First-principles data

bare Co(0001), ordered monolayer of the sulfonic acid C4H10O3S (R-SO3H → RSO3* + ½ H2, R = butyl)
functional: optB88-vdW on rev-vdW-DF2 geometries
remark: this kind of calculation missed its lab check
surface density that minimises the energy per adsorbed molecule (3.17, 3.81 and 4.76 compared): 4.76 molecules/nm²

amorphous SiO₂ with 4.1 OH/nm², bis(ethylcyclopentadienyl)ruthenium adsorbed on a full inhibitor layer of 2,2,6,6-tetramethyl-3,5-heptanedione (enol) (bound by Hthd + OH* → C11H19O2* + H2O; 1.4 per nm²), 1.45 nm² surface unit cell
functional: HSE06-D3(BJ)//r2SCAN+rVV10
remark: not checked against measurements; one patch of a glass that a learned potential made; the reference layer relaxed to a lower form; the slab has a lower form
molecular ΔE_ads (negative for binding): -0.90 eV

amorphous InGaZnO_x (In/Ga/Zn molar ratio 2/1/2), Zn atom (bonded to 3 O; to 4 O without the defect; 2.59 Å from the defect) at an O vacancy holding two H (charge 0; as two H on metals; the missing O was bonded to 2 In and 2 Zn; nearest metals In at 2.2 Å, In at 2.2 Å, Zn at 2.6 Å, Zn at 3.1 Å and In at 3.7 Å)
functional: HSE06 on r2SCAN geometries
remark: such values missed their lab check; a learned potential made the glass; the sign means little, as η is near 1
zinc-67 quadrupolar coupling C_Q: -44.6 MHz

Mo(110) with half a monolayer of O adsorbed at three-fold hollows in a (2×1) pattern, surface Mo atom (bonded to O and 10 Mo, and to O of the adsorbate; 1.1 Å below the adsorbate-free surface's top heavy atom; one of 2 alike) beside intact adsorbed MoO2Cl2, 0.89 nm⁻² coverage
functional: r2SCAN+rVV10
remark: partly dissociated, with a bond stretched by over 18%
r(Mo-O): 2.07 Å
length of the shortest molybdenum–molybdenum bond: 2.59 Å
maximum Mo–Mo bond length: 3.28 Å
surface–adsorbate Mo–O bond length: 2.20 Å

diamond cubic Si (Fd-3m), Zn on Si's site next to interstitial Fe, net spin 4 μB at charge 0 and 3 μB at charge -1
functional: HISS
remark: such values missed their lab check
0 K emission peak width (FWHM) for capture of a CBM electron by the 0 charge state: 0.11 eV
PL band width W(0 K) for hole capture by the -1 state: 0.10 eV

BC adsorbed on Al-terminated RuAl(100)
functional: rev-vdW-DF2
q_Bader(ads): -2.27 e
ΔΦ upon adsorption (1 adsorbate per 1.07 nm²): 0.54 eV
highest-frequency harmonic mode of the adsorbate: 1469 cm^-1

second intermediate in the aqueous cleavage of the Si-O bond of Si(CH3)(OH)2-OSiH3 (a cluster model of a low-k organosilicate) by HF with H3O⁺, 3 further explicit waters, etchant at 1 mol/L, its parts already together, associative path; at this point: adduct
functional: ωB97M-V/SMD//B3LYP-D4
Wiberg bond index of the Si–O bond to the leaving group: 0.35
IAO charge on the central Si atom: 1.85 e
IAO charge on the leaving O: -0.85 e
Wiberg bond index of the newly formed Si–F bond: 0.53

SiFI₃* ⟶ SiI₃* + F* at the Ni-terminated (100) facet of δ-phase Ni₂Si (lattice constants b < a < c)
functional: optB88-vdW//rev-vdW-DF2
remark: not checked against measurements
energy of reaction with all species adsorbed separately: -0.60 eV

Mg/Nb co-doped zinc-blende GaN (33.3% Mg and 16.7% Nb, as fractions of cation sites), stress-free, Ga₂₄Mg₁₆Nb₈N₄₈ SQS supercell, one configuration
functional: LDA
remark: not checked against measurements
lattice parameter a: 4.582 Å

InGaZnO₄ in the amorphous phase, In atom (neighbours O at 2.10, 2.12, 2.15, 2.23 and 2.36 Å; nearest metal Ga at 3.05 Å; 2.17 Å from the defect) with the most spin in its sphere at an O vacancy (charge +1; the missing O was bonded to 3 In and 1 Ga; nearest metals In at 2.1 Å, In at 2.2 Å, In at 2.3 Å, Ga at 2.3 Å and Ga at 3.3 Å)
functional: HSE06 on r2SCAN geometries
remark: a learned potential made the glass; it may ionize in a larger cell; this form is never the stable one in HSE06
s-orbital spin population in the atom's PAW sphere: 0.069 electrons
spin-up minus spin-down p occupancy of the atom's PAW sphere: 0.040 electrons
atomic d spin population ρd within the PAW radius: 0.008 electrons

amorphous Ga-Zn oxide (Ga:Zn = 1:1), O atom (bonded to 1 Ga and 3 Zn; 3.44 Å from the defect) at interstitial H (charge -1; as a hydroxyl; nearest metals Ga at 2.2 Å, Ga at 2.4 Å, Zn at 2.4 Å, Zn at 2.6 Å and Zn at 2.7 Å)
functional: r2SCAN
remark: not checked against measurements; a learned potential made the glass; metals trap two of the electrons, and in HSE06 such forms are almost never as stable as charge +1; includes a lasting rearrangement of the glass; without the cell's charged background, about 0.2 eV higher per unit of positive charge; with the core hole its sign may differ
initial-state O 1s core-level binding energy shift relative to the O average in the defect-free film: -0.01 eV
defect-induced initial-state shift in the O 1s binding energy of the same atom: 0.00 eV

HCl adsorbed on Ru(0001) precovered with 1 ML H in fcc hollows, 0.99 intact molecules per nm²
functional: r2SCAN+rVV10
remark: not checked against measurements
adsorption energy (negative if bound): -0.18 eV

a fault with a vector of about [0.56 -0.63 0.5], which began as the Al-rich antiphase boundary on (2 1 0) with displacement vector 1/2[1 -1 1] in CsCl-type NiAl
functional: r2SCAN
remark: it slid to another displacement vector as it relaxed
largest void radius, taken to atomic centers with no atomic radius subtracted: 1.76 Å

amorphous InGaZnO_x (In/Ga/Zn molar ratio 1/1/2), O atom (bonded to 1 In, 1 Ga and 2 Zn; 3.46 Å from the defect) at an O vacancy holding one H (charge +1; as H on metal; the missing O was bonded to 3 In and 1 Zn; nearest metals Zn at 1.9 Å, In at 2.2 Å, In at 2.3 Å, In at 2.7 Å and Zn at 3.6 Å)
functional: LAK on r2SCAN geometries
remark: such values missed their lab check; a learned potential made the glass; includes a lasting rearrangement of the glass
¹⁷O quadrupolar coupling constant C_Q: -1.70 MHz

the reaction Al(N(CH3)2)(acac)* → Al(N(CH3)2)* + acac* on Al/Sc-terminated Al3Sc(111), acac: acetylacetonate
functional: r2SCAN+rVV10//rev-vdW-DF2
remark: the same calculation in rev-vdW-DF2 missed its lab check; DFT didn't follow the whole path
Ea from the adsorbed reactant: 1.09 eV

amorphous indium zinc oxide with an atomic In:Zn ratio of 1:1, In atom (bonded to 5 O; 3.00 Å from the defect) at an O vacancy (charge 0; the missing O was bonded to 1 In and 3 Zn; nearest metals Zn at 1.5 Å, Zn at 1.7 Å, Zn at 1.7 Å, Zn at 2.7 Å and In at 3.0 Å)
functional: r2SCAN
remark: such values missed their lab check, which had only other elements; a learned potential made the glass; it may ionize in a larger cell; includes a lasting rearrangement of the glass
quadrupole coupling constant C_Q of ¹¹⁵In: 161 MHz
EFG asymmetry parameter η: 0.60